crystal	space group	system	method	remark	initial-state ΔBE(C 1s) vs. defect-free crystal (single atom at r = 1.8 Å from defect center) [eV]	C 1s ΔBE (initial state, defective minus perfect crystal, 2-atom average at 2.2 Å from the defect center) [eV]	initial-state ΔBE(Si 2p) vs. defect-free crystal (single atom at r = 2.5 Å from defect center) [eV]	initial-state ΔBE(C 1s) vs. defect-free crystal (single atom at r = 2.6 Å from defect center) [eV]	initial-state ΔBE(C 1s) vs. defect-free crystal (single atom at r = 2.7 Å from defect center) [eV]	initial-state ΔBE(Si 2p) vs. defect-free crystal (single atom at r = 2.9 Å from defect center) [eV]
4H-carborundum	No. 186	defect pair of an Al-on-Si substitution and O in an interstitial position, 4H polytype, +1 charge state, Si site with 4 C neighbors at 1.88–1.89 Å and C site with 4 Si neighbors at 1.88–1.90 Å	r²SCAN	such values missed their lab check	3.83	-0.23	1.10	0.41	0.27	0.22